revTPSS gives Pt4Pb7Sb (space group R3, rhombohedral) a DOS within ~0.4 eV of E_F of 0.487 states/eV per atom.